Calculated properties

According to PET-MAD-S 1.6 (machine-learned potential), a (110) slab of Fr₃IrF₆ (Fm3̄m, #225) (t_film = 6.8 Å) (remark: doubtful: the cells may differ in a second way, such as a distortion that only some of them made, so their differences needn't come from the stated change) has a surface energy of 0.19 J/m2.
According to r²SCAN+D3(BJ), a (010) slab of RbKSe₅ (Cm, #8) (t_film = 12.6 Å) has a surface energy of 0.39 J/m2.
According to HISS, the (10-11) surface of ilmenite-type ZnSnO3 (R-3) (13.1 Å film) (remark: doubtful: it includes the strain energy of another functional's geometry) has a surface energy of 1.89 J/m2.
At the PBEsol level, the (11-20) surface of Sc4Ag2ZnGa (R-3m) (4.7 Å film) shows a surface energy of 1.37 J/m2.
According to MACE-MPA-0 (machine-learned potential), a (010) slab of NbVO₅ (P2₁/m, #11) (t_film = 7.4 Å) has a surface energy of 0.50 J/m2.
According to PBEsol, a (100) slab of SrPdP (I4₁md, #109) (t_film = 10.5 Å) has a surface energy of 1.11 J/m2.
At the HSE06 level, a (110) slab of CoCuAl₂ (Fm3̄m, #225) (t_film = 10.2 Å) (remark: doubtful: it includes the strain energy of another functional's geometry) shows a surface energy of 1.56 J/m2.
According to PBEsol, a (001) slab of TaPt₂ (Pnma, #62) (t_film = 12.8 Å) has a surface energy of 2.43 J/m2.
At the r2SCAN level, a (110) slab of Nb₄Ru (C2/m, #12) (t_film = 12.7 Å) shows a surface energy of 2.68 J/m2.
According to r2SCAN, a (110) slab of Ta₃Ag₂ (I4/mmm, #139) (t_film = 7.1 Å) has a surface energy of 2.01 J/m2.
According to N12-SX, a (010) slab of LiLa₂O₃H (Immm, #71) (t_film = 3.7 Å) (remark: doubtful: it includes the strain energy of another functional's geometry) has a surface energy of 0.83 J/m2.
At the PBEsol level, the (0001) surface of Ta2Mo3 (R-3m) (4.6 Å film) shows a surface energy of 3.58 J/m2.
According to BEEF-vdW, the (110) surface of Ni8In (I4/mmm) (10.7 Å film) (remark: doubtful: it includes the strain energy of another functional's geometry) has a surface energy of 2.27 J/m2.
According to PBEsol, the (001) surface of YNiGeSi (Cmcm) (4.0 Å film) has a surface energy of 1.55 J/m2.
At the HSE06 level, the (11-20) surface of AcTlSe2 (R-3m) (6.8 Å film) shows a surface energy of 0.64 J/m2.
According to MACE-MPA-0 (machine-learned potential), a (112̄0) slab of SnGeSiO₆ (P312, #149) (t_film = 4.8 Å) has a surface energy of 1.13 J/m2.
According to HISS, a (010) slab of bismuth oxide (Pbcn, #60) (t_film = 7.8 Å) (remark: doubtful: it includes the strain energy of another functional's geometry) has a surface energy of 0.20 J/m2.
At the SevenNet-0 (machine-learned potential) level, a (001) slab of CaPtSi (P2₁3, #198) (t_film = 6.3 Å) shows a surface energy of 0.97 J/m2.
According to PBEsol, the (001) surface of CaZn3Ge2 (C2/m) (13.5 Å film) has a surface energy of 0.66 J/m2.
According to SevenNet-l3i5 (machine-learned potential), a (010) slab of GdO₂ (C2/m, #12) (t_film = 3.9 Å) has a surface energy of 0.96 J/m2.
At the PBEsol level, the (110) surface of Cs2LiFeCl6 (Fm-3m) (7.1 Å film) (remark: not the ground state) shows a surface energy of 0.16 J/m2.
According to WC, the (11-20) surface of RuCoNi2 (P-6m2) (5.1 Å film) (remark: doubtful: it includes the strain energy of another functional's geometry) has a surface energy of 3.10 J/m2.
At the r²SCAN+SOC level, the (010) surface of Ag2TlAsS4 (I222) (13.6 Å film) (remark: doubtful: it includes the strain energy of another functional's geometry) shows a surface energy of 0.19 J/m2.
According to PET-MAD-S 1.6 (machine-learned potential), a (010) slab of V₃Cu (Cmmm, #65) (t_film = 5.8 Å) has a surface energy of 2.50 J/m2.
According to r²SCAN+D3(BJ), a (100) slab of ScSbTe (I4/mmm, #139) (t_film = 8.3 Å) (remark: doubtful: the cell isn't fully relaxed) has a surface energy of 0.73 J/m2.
At the HSE06 level, a (110) slab of Co₃GaAl₂ (P4/mmm, #123) (t_film = 4.0 Å) (remark: doubtful: it includes the strain energy of another functional's geometry) shows a surface energy of 1.34 J/m2.
According to optB88-vdW, a (100) slab of Zr₄NiGa (I422, #97) (t_film = 13.3 Å) (remark: doubtful: it includes the strain energy of another functional's geometry) has a surface energy of 2.05 J/m2.
According to SevenNet-0 (machine-learned potential), a (100) slab of ordered In₀.₈Ga₀.₂P (I4̄m2, #119) (t_film = 6.1 Å) has a surface energy of 0.55 J/m2.
At the r²SCAN+D4 level, a (112̄0) slab of AgTlO₂ (R3̄m, #166) (t_film = 3.4 Å) shows a surface energy of 0.66 J/m2.
According to HSE06, a (100) slab of NbWMo₄ (Cmm2, #35) (t_film = 9.5 Å) (remark: doubtful: it includes the strain energy of another functional's geometry) has a surface energy of 3.68 J/m2.
According to r²SCAN+SOC, a (110) slab of Zr₃Ti₂Ag (P4/mmm, #123) (t_film = 6.5 Å) has a surface energy of 1.68 J/m2.
At the PBEsol level, a (001) slab of CuPtSb (Cmce, #64) (t_film = 12.9 Å) shows a surface energy of 1.46 J/m2.